First-principles data

Formula	Symmetry	Theory	Result
GdBiO3	R-3	r2SCAN	frequency of the lowest Γ-point optical mode 102 1/cm
Li16Fe8AlB7O32	C2, monoclinic	HSE06	frequency of the lowest Γ-point optical mode 107 1/cm; frequency of the highest optical mode at q = 0 neglecting LO–TO splitting 1036 1/cm
marcasite-type RuAs2	Pnnm	r2SCAN+rVV10	frequency of the lowest Γ-point optical mode 136 1/cm; ω_max(Γ) with LO–TO splitting 316 1/cm
Zn3Te2Se	Cc, monoclinic	r2SCAN+rVV10	frequency of the lowest Γ-point optical mode 46 1/cm; ω_max(Γ) with LO–TO splitting 229 1/cm
Zr31SiN32	Pm-3m, cubic	r2SCAN	frequency of the lowest Γ-point optical mode -115 1/cm; frequency of the highest optical mode at q = 0 neglecting LO–TO splitting 545 1/cm
TiW2O8	P-3m1, trigonal	r2SCAN+rVV10	frequency of the lowest Γ-point optical mode -12 1/cm; ω_max(Γ) with LO–TO splitting 1064 1/cm; cross-plane static permittivity ε_s 7.07
Sb2Si3O9	P6_3/m, hexagonal	r2SCAN+D4	frequency of the lowest Γ-point optical mode 81 1/cm; ω_max(Γ) with LO–TO splitting 1127 1/cm; cross-plane static permittivity ε_s 6.05
Rh3BSb	P6_3/mmc, hexagonal	r2SCAN	frequency of the lowest Γ-point optical mode -42 1/cm; frequency of the highest optical mode at q = 0 neglecting LO–TO splitting 640 1/cm